Relaxed structures from a DFT study of the recoil ejection of AlF from the surface of a rearranged form of amorphous Al2O3 with F, then modified (O replaced by 2 F: 5.4 per nm²); 3 Al-F and 1 F-Al bonds to the surface and whose Al lies 2.14 Å below the highest atom

They can include metastable forms, forms that only their symmetry keeps from distorting, and reference structures, such as a clean host or a free molecule. Many lattices were held, and may come from another functional. Learned potentials proposed many of the starting structures, and made any amorphous part.

A slab (36 Al, 20 F, 6 H and 47 O atoms), relaxed in r2SCAN with the first 52 atoms held:
109
Lattice="10.3634 0 0 -0.0736 10.699 0 0 0 26.3" pbc="T T F"
H 0.559 4.656 2
H 9.607 0.713 2.198
H 5.632 10.403 2.731
O 0.467 5.129 2.828
O 9.748 10.666 2.761
H 9.216 6.821 3.071
O 5.081 10.394 3.52
H 5.85 3.325 3.611
H 1.074 0.032 3.696
O 8.667 6.339 3.703
O 9.895 2.857 3.856
O 7.309 9.059 3.923
O 7.394 1.112 4.008
O 5.21 2.731 4.013
O 2.407 3.369 4.13
Al 9.449 4.684 4.081
Al 1.776 5.05 4.104
O 2.843 6.349 4.106
Al 8.641 10.293 4.097
O 1.708 0.529 4.281
Al 1.059 2.227 4.485
Al 5.694 1.061 4.626
O 7.882 4.029 4.639
O 9.609 8.793 4.656
Al 8.473 2.212 4.85
Al 5.698 9.097 4.78
Al 8.071 7.672 4.858
O 3.776 9.044 5.201
Al 3.864 3.176 5.336
O 0.419 4.942 5.326
O 9.387 0.712 5.424
Al 3.141 7.388 5.432
O 4.031 1.361 5.509
O 6.329 7.542 5.528
Al 2.936 10.63 5.5
O 5.972 10.427 5.972
Al 6.879 4.149 6.114
O 0.801 2.328 6.245
O 5.134 4.168 6.174
Al 10.305 8.272 6.16
O 1.593 7.613 6.329
O 9.011 7.104 6.36
O 7.605 2.534 6.503
O 2.728 4.054 6.619
Al 0.226 0.58 6.739
O 4.096 6.629 6.674
Al 0.954 4.024 6.782
O 1.936 10.629 6.955
O 7.274 5.504 7.122
Al 5.875 6.843 7.183
O 9.971 9.604 7.252
Al 4.009 4.947 7.604
Al 6.063 10.08 7.645
Al 8.865 5.936 7.664
O 10.298 4.921 7.894
Al 8.095 1.871 8.123
Al 1.938 7.382 8.079
O 6.297 8.363 8.172
O 9.852 1.209 8.298
F 2.959 8.775 8.382
O 4.76 0.129 8.479
O 7.309 0.296 8.578
O 5.294 5.763 8.584
Al 2.925 10.634 8.554
F 6.407 2.459 8.81
O 2.629 5.949 8.766
F 8.626 3.392 8.885
O 0.429 7.798 8.928
O 2.37 1.506 8.986
F 3.901 3.662 8.964
Al 9.869 9.405 8.951
O 8.706 5.976 9.482
F 0.741 3.249 9.55
Al 5.863 0.967 9.713
Al 9.92 4.52 9.721
Al 0.696 1.407 9.763
Al 6.9 8.415 9.887
O 8.633 8.613 9.909
O 0.655 10.275 9.944
Al 3.108 2.505 10.289
Al 5.395 5.673 10.274
F 3.074 10.072 10.411
Al 2.318 5.846 10.501
Al 9.841 7.204 10.456
F 6.044 9.792 10.528
O 0.594 5.77 10.617
O 6.56 6.903 10.71
F 9.555 1.685 10.789
O 4.725 1.956 10.757
F 2.38 7.741 10.933
F 2.676 4.141 10.989
F 6.997 1.476 11.069
O 6.312 4.428 11.12
Al 7.798 5.484 11.073
O 8.978 4.151 11.249
F 3.983 6.06 11.177
Al 1.627 9.385 11.164
O 1.771 1.752 11.313
F 0.231 8.36 11.627
Al 5.979 2.79 11.846
F 8.792 6.688 11.904
Al 9.234 2.693 12.223
F 1.593 10.265 12.663
F 7.644 2.758 12.93
Al 1.271 1.437 12.952
F 0.371 3.18 12.989
F 9.868 1.082 13.063
F 5.068 2.993 13.216
F 2.105 1.576 14.361
